{"compound": "4H-SiC", "system": "aluminum–carbon complex (Al_Si–C_Si), 4H polytype, charge 0, spin 1/2, on the quasi-cubic site of Si and the quasi-cubic site of Si, about C1 symmetry, nucleus: Si with 4 C at 1.86 to 1.94 Å, 1.94 Å from the atom with the most spin", "method": "DD-PBE0 on HSE06 geometries", "net spin on the atom (in its Voronoi cell) [electrons]": 0.003}
{"compound": "niobium silicide NbSi₂", "space_group": "P6₂22", "system": "interstitial carbon (Cᵢ) diffusion, at the top of the highest barrier on the 3D diffusion pathway, 2 Si and 1 Nb neighboring C", "method": "r²SCAN", "shortest C-Si distance [Å]": 1.76, "shortest C-Nb distance [Å]": 2.06, "distance of C from the nearest ideal Si site [Å]": 1.22, "length of C's hop [Å]": 1.07}
{"compound": "the reaction SiH(CH3)3* → Si(CH3)3* + H* on Mo(110) precovered with 2.3 (Cp) per nm²", "system": "1.75 nm² cell", "method": "harmonic transition-state theory on optB88-vdW//rev-vdW-DF2", "remark": "the same calculation in rev-vdW-DF2 missed its lab check on clean surfaces' barriers; any barrier to entering the layer is left out; may be too fast, as any rise to the separated fragments isn't counted", "log10 of the reaction probability per collision from the gas (300 °C, if the layer doesn't block it)": 0.0}
{"compound": "low-cristobalite SiO₂(101) carrying 4.9 single (Q³) SiOH groups per 100 Å²", "system": "reaction Ge-O-H* + GaMe3 → Ge-O-GaMe2* + CH4 (next cycle's ligand exchange; following O-H* + GeCl4 → O-GeCl3* + HCl and then O-GeCl3* + H2O → O-GeCl2(OH)* + HCl and then O-GeCl2(OH)* + H2O → O-GeCl(OH)2* + HCl and then O-GeCl(OH)2* + H2O → O-Ge(OH)3* + HCl; the grafted Ge is bonded to one O of the surface), slab area 1.63 nm² per cell", "method": "r2SCAN+rVV10", "remark": "this method missed its lab check on barriers", "activation barrier (from the adsorbed state) [eV]": 0.74, "transition-state energy (relative to the separated reactants) [eV]": -0.13, "reverse barrier (from the adsorbed products) [eV]": 1.50, "overall barrier (largest rise from any state to a later one, desorption included) [eV]": 0.74}